{"compound": "La16Au24Al7I", "space_group": "No. 8", "method": "r2SCAN", "formation energy per atom [eV per atom]": -0.9}
{"compound": "NiIrGa2", "space_group": "No. 225", "method": "r2SCAN", "magnetization M [Bohr magnetons per atom]": 0.0}
{"compound": "CaZnWO5", "space_group": "No. 12", "method": "r2SCAN", "shear modulus G [GPa]": 22, "modulus of elasticity [GPa]": 56}
{"compound": "rhenium mononitride", "space_group": "No. 187", "method": "r2SCAN", "theoretical density [g/cm^3]": 16.71, "atomization energy per atom [eV per atom]": 5.56, "density of states at the Fermi energy [per eV per atom]": 0.703}
{"compound": "LiInTe", "space_group": "No. 129", "system": "(001) face", "method": "r2SCAN+rVV10", "surface energy [J/m^2]": 0.3}
{"compound": "V21C20H", "space_group": "C2/m", "method": "r2SCAN", "formation energy per atom [eV per atom]": -0.6}
{"compound": "Ti2Cr2ZnSi7", "space_group": "No. 15", "method": "r2SCAN", "incompressibility [GPa]": 135}
{"compound": "ZnSBr2", "space_group": "No. 5", "method": "r2SCAN+U, scaled to measurement", "Mn²⁺ emission energy (r2SCAN+U) [eV]": 2.42}